Computed values

[PET-OMat-S (machine-learned potential)] AuOsSc2 in P4/mmm: bulk modulus = 120 GPa
[DFT (PBEsol)] Cu3La2PtY2 in Pmm2, Pmm2 order with 50% unlike pairs: average volume per atom = 22.6 Å³ per atom
[mBEEF] Al2AsBiGe2Sr4 in Pm: electronic DOS in a window of about ±0.2 eV centered on the Fermi energy = 0.228 states/eV per atom
[HSE06 hybrid DFT] NbW4V5 in P4/mmm, on the lattice of NbW4Mo5: calculated E_g = 0.00 eV
[r2SCAN meta-GGA] Nb7Ta2 in C2/m, at 4 GPa: calculated E_g = 0.00 eV
[PET-MAD-S 1.6 (machine-learned potential)] Mg4CdS3Se2 in R3m: formation enthalpy = -1.42 eV per atom
[DFT (PBEsol)] CdK2SiTe4 in Fmm2, +2.25% biaxial strain in the (010) plane, other dimensions held (remark: doubtful): electron band mass = 0.50 m0
[r²SCAN+SOC] L12 Cu3Pd: formation enthalpy = -0.10 eV per atom
[optB88-vdW] Al2W5 in R-3m: average volume per atom = 15.8 Å³ per atom
[SevenNet-l3i5 (machine-learned potential)] Sr2RhZn in P21/m: formation enthalpy = -0.33 eV per atom
[PET-MAD-S 1.6 (machine-learned potential)] rutile SnO2 in P42/mnm, -0.8% uniaxial strain along [110]: strain energy E_s = 0.884 meV per atom, stress along the uniaxial loading direction (positive for tension) = -2.937 GPa
[rVV10] CClN in P4/nmm: calculated E_g = 5.65 eV
[r²SCAN+rVV10] CoNi2PtSi5 in P3m1: calculated E_g = 0.00 eV
[DFT (PBEsol)] AgAuNi2Sb4 in P2/m: bulk modulus = 103 GPa
[r²SCAN+D3(BJ)] ClHSZr in R3m: hole effective mass (harmonic mean over directions) = 0.877 m0
[Stillinger-Weber (force field)] CdS (cadmium(II) sulfide) in R3m, -3% uniaxial strain along [1-100]: strain energy E_s = 7.567 meV per atom, stress along the uniaxial loading direction (positive for tension) = -3.237 GPa